Calculated properties

Ni₂CuIn [I4/mmm, #139], (100)-oriented surface, 5.8 Å slab
functional: MS1
electronic density of states near the Fermi level (within about 0.2 eV): 0.567 states/eV per atom

CaIrGaAl [C2/m, #12], (001)-oriented surface, 7.1 Å slab
functional: HSE06
electronic density of states near the Fermi level (within about 0.2 eV): 0.352 states/eV per atom

TaV₄Mo₅ [P4/mmm, #123], (101)-oriented surface, 9.0 Å slab
functional: PBEsol
electronic density of states near the Fermi level (within about 0.2 eV): 0.927 states/eV per atom

Ta₂S [P4/nmm, #129], 2D slab, N = 2 layers
functional: r²SCAN+SOC
electronic density of states near the Fermi level (within about 0.2 eV): 0.494 states/eV per atom

PdNi2Al3 [P4/mmm], (110) surface, 8.2 Å film
functional: r²SCAN+rVV10
remark: doubtful
electronic density of states near the Fermi level (within about 0.2 eV): 0.430 states/eV per atom

ZrTaW₂C₄ [P2₁/m, #11], (010)-oriented surface, 6.2 Å slab
functional: PBEsol
electronic density of states near the Fermi level (within about 0.2 eV): 0.462 states/eV per atom

Mn2NiAl3 [P4/mmm], (110) surface, 5.9 Å film
functional: HSE06
electronic density of states near the Fermi level (within about 0.2 eV): 0.278 states/eV per atom
largest on-site spin moment: 4.188 μ_B

Pd3Te2, (010) film, about 11 Å thick, with S for the outermost Te
functional: HSE03
remark: doubtful
electronic density of states near the Fermi level (within about 0.2 eV): 0.401 states/eV per atom

Nb₂Ru₃Al [P4/mmm, #123], (110)-oriented surface, 6.6 Å slab
functional: PBEsol
remark: doubtful
electronic density of states near the Fermi level (within about 0.2 eV): 0.657 states/eV per atom

MgZrZn₂ [P4/mmm, #123], (110)-oriented surface, 10.9 Å slab
functional: LDA
electronic density of states near the Fermi level (within about 0.2 eV): 0.709 states/eV per atom

Ta2WMn [Pmma], (001) surface, 8.8 Å film
functional: r²SCAN
electronic density of states near the Fermi level (within about 0.2 eV): 0.690 states/eV per atom

HfZrS3Te [Pm], sheet, 2 layers
functional: rev-vdW-DF2
electronic density of states near the Fermi level (within about 0.2 eV): 0.187 states/eV per atom

Mg₂LaPd₂ [I4/mmm, #139], (100)-oriented surface, 10.3 Å slab
functional: r²SCAN+SOC
remark: doubtful
electronic density of states near the Fermi level (within about 0.2 eV): 0.441 states/eV per atom

WSnS₂Se₂ [Cm, #8], 2D slab, N = 2 layers
functional: LDA
electronic density of states near the Fermi level (within about 0.2 eV): 0.314 states/eV per atom

Sc4IrNi2 [R-3m], (0001) surface, 14.4 Å film
functional: mBEEF
electronic density of states near the Fermi level (within about 0.2 eV): 0.520 states/eV per atom

HfZrTaS₆ [Cm, #8], 2D slab, N = 2 layers
functional: TASK
electronic density of states near the Fermi level (within about 0.2 eV): 0.290 states/eV per atom

MgPtIn [I4mm, #107], (100)-oriented surface, 15.6 Å slab
functional: BEEF-vdW
electronic density of states near the Fermi level (within about 0.2 eV): 0.276 states/eV per atom

Cr3Fe [R-3m]
functional: r²SCAN
electronic density of states near the Fermi level (within about 0.2 eV): 0.808 states/eV per atom
⟨v_F⟩: 3.767 10⁵ m/s
spin polarization around the Fermi energy: 38.77 %
G_VRH: 117.7 GPa
polycrystalline Young's modulus (Hill): 302.4 GPa
c11: 386.1 GPa

Sc2Ti2Ge2N [I4/mmm], (100) surface, 8.0 Å film
functional: PBEsol
electronic density of states near the Fermi level (within about 0.2 eV): 0.946 states/eV per atom

Rh₄Co [C2/m, #12]
functional: LDA
electronic density of states near the Fermi level (within about 0.2 eV): 1.422 states/eV per atom
spin polarization around the Fermi energy: -1.84 %
largest on-site spin moment: 1.520 μ_B

BaCaZn [C2/m, #12]
functional: PBEsol
electronic density of states near the Fermi level (within about 0.2 eV): 1.225 states/eV per atom
G_VRH: 6.62 GPa
polycrystalline Young's modulus (Hill): 17.72 GPa
ν (Hill average): 0.339
isotropic aggregate V_P: 2.718 km/s
polycrystalline transverse sound velocity: 1.341 km/s

CaAu₂AgZn₂ [P3̄m1, #164]
functional: SG4
electronic density of states near the Fermi level (within about 0.2 eV): 0.359 states/eV per atom

Co₃Ag₂Cu₂ [I4mm, #107], (100)-oriented surface, 6.6 Å slab
functional: HSE06
electronic density of states near the Fermi level (within about 0.2 eV): 0.254 states/eV per atom
spin polarization around the Fermi energy: -14.97 %
largest on-site spin moment: 2.255 μ_B

ScPt₄Al₃ [R3̄m, #166], (112̄0)-oriented surface, 6.4 Å slab
functional: PBEsol
electronic density of states near the Fermi level (within about 0.2 eV): 0.420 states/eV per atom